Simulation summary

Au₄PtSc₅ [P4/mmm] was studied in PET-OMat-S (machine-learned potential), where its elastic constant C44 equals 44.86 GPa, its Poisson's ratio (Hill average) equals 0.382, its longitudinal speed of sound in a polycrystal equals 3.708 km/s, its transverse speed of sound in a polycrystal equals 1.623 km/s and its elastic Debye temperature equals 203.0 K.
Within HSE06+BSE, C2H6Mg [P21/c] is found to have a refractive index at 589 nm with excitons of 1.919.
CoHfScZn [P4mm] (ferromagnetic (110) sheets with alternating magnetization) was studied in DFT (r2SCAN), where its density of states within about 0.4 eV of the Fermi level equals 0.655 states/eV per atom.
C₁₀H₁₀O₂S₂ [C2/c] (biaxially strained by +1.5% in the (010) plane, cell otherwise fixed) was studied in DFT-LDA, where its calculated smallest direct gap equals 3.692 eV.
Within SOGGA, B₆TiV [Cm] is found to have a density of states within about 0.2 eV of the Fermi level of 0.210 states/eV per atom.
Within HSE03, Ag₂AlSc₄Zn [R3̄m] is found to have a lowest optical phonon at the zone centre (negative if imaginary) of 64.39 cm⁻¹.
Within r2SCANh, Ge₂S₂SnTe [P3̄m1] is found to have a calculated smallest direct gap of 0.341 eV.
Within hybrid DFT (HSE06), CdHgMgS₄Zn [I4̄] is found to have a calculated band gap of 2.4 eV.